Task: estimate the derived from r²SCAN and from the RPA on formation and cohesion (on PBEsol's orbitals) result for rock salt lanthanum antimonide.
Answer: RPA correction to the DFT formation energy 0.16 eV per atom